Within r²SCAN+rVV10//rev-vdW-DF2, the reaction Cu(CH3CH(CH2)CH3)* + H* → Cu* + CH3CH(CH3)CH3* on Al/Cu-terminated η2-CuAl(001) (axes b < c < a) (remark: the same calculation in rev-vdW-DF2 missed its lab check; a lower minimum lies just before the saddle) is found to have an activation energy Ea (reference: reactants adsorbed separately) of 1.09 eV. Ni(CH2CHCH2)(ad) + H(ad) → Ni(ad) + CH3CHCH2(ad) on Ni(111) was studied in rev-vdW-DF2 (remark: this method missed its lab check; the saddle is only one stage's, and another may be higher; DFT didn't follow the whole path), where its activation energy Ea (reference: reactants adsorbed separately) equals 0.79 eV.